Simulation summary

| Crystal | Symmetry | System | Method | Remark | Result |
|---|---|---|---|---|---|
| CaRh₂TlSi | I4mm | under 5 GPa pressure | DFT (PBEsol) | - | density of states within about 0.2 eV of the Fermi energy 0.391 states/eV per atom |
| orthorhombic WP | - | (001)-plane biaxial strain: +4.5% | DFT-LDA | - | density of states within about 0.2 eV of the Fermi energy 0.516 states/eV per atom |
| InAl3N2As2 | P3m1 | - | optB86b-vdW | - | enthalpy of formation -0.4 eV per atom |
| ordered Cd₀.₂₅Mg₀.₇₅O | P4̄m2 | - | HSE06 hybrid DFT | without LO-TO splitting | highest phonon wavenumber at q = 0 (without LO–TO splitting) 640 cm⁻¹ |
| BeCd3SeTe3 | Cm | - | DFT-LDA | doubtful: it includes the strain energy of another functional's geometry | enthalpy of formation -0.3 eV per atom |
| Rb₂Ca₂H₄ClF | I4/mmm | - | SG4 | - | theoretical bandgap 2.8 eV |
| FeAgO4 | I-4 | - | OFR2 | doubtful: it includes the strain energy of another functional's geometry | enthalpy of formation -0.6 eV per atom |
| AlBAs₂ | P4̄m2 | - | r2SCAN meta-GGA | - | theoretical smallest valence-to-conduction band gap at the same k-point 0.835 eV |